Crystal, Symmetry, System, Method, Result
Cd3PbTa4O14, R-3m, -, HSE06, volume 13.1 Å³/atom
Cu3Au-type TiPt₃, -, "substitutional Nb on the Ti site (NbTi), 1/8 substitution", r2SCAN+SOC, density of states within about 0.4 eV of the Fermi level 0.844 states/eV per atom
Ta₃NbIr₈, #1, -, PET-OMat-S (machine-learned potential), transverse speed of sound in a polycrystal 2.708 km/s; elastic Debye temperature 359.6 K
CaCuAs, #194, "substitutional Te on the As site (TeAs), 1/8 substitution", PET-OMat-S (machine-learned potential), substitution energy 0.37 eV
TaNbN, #8, "substitutional S on the N site (SN) (site 2 of 2), with 11.1% sulfur", r²SCAN, density of states within about 0.4 eV of the Fermi level 0.466 states/eV per atom
SrBeSbH (112̄0), #156, 12.6 Å thick, HSE06, distance between the film's outermost nuclei 12.48 Å; shortest distance between two atoms 1.411 Å
Ga₂In₃BAsSb₅, #25, -, BEEF-vdW, theoretical band gap 0.00 eV
BeZn₃SeTe₃ (010), #8, 4.1 Å thick, SevenNet-l3i5 (machine-learned potential), surface energy 0.16 J/m2
NbVN₂, #187, "substitutional Sn on the Nb site (Sn_Nb) (site 2 of 2), 1/12 substitution", PBEsol, density of states within about 0.4 eV of the Fermi level 0.362 states/eV per atom
Ta₄Mo₃, #166, "neutral Mo-on-Ta antisite defect (MoTa) (site 1 of 2), Mo-rich limit, 28-atom supercell", PBEsol, formation energy -0.49 eV
IrPt8, I4/mmm, -, HSE06, density of states within about 0.2 eV of the Fermi level 1.308 states/eV per atom
Cs2Ca2H2ClF3, Fmmm, -, MS0, volume 21.5 Å³/atom